DFT results

With scalar-relativistic r2SCAN, we obtain for an isolated Tc⁰–Pt⁰ atom pair (state: lowest found, energy reference: free atoms) (remark: not checked against measurements) an interaction energy (0.4 Å apart) of 7634.7 eV, an interaction energy (0.45 Å apart) of 5306.7 eV, an interaction energy (0.5 Å apart) of 3764.8 eV, an interaction energy (0.6 Å apart) of 2044.5 eV, an interaction energy (0.7 Å apart) of 1179.7 eV and an interaction energy (0.8 Å apart) of 690.8 eV.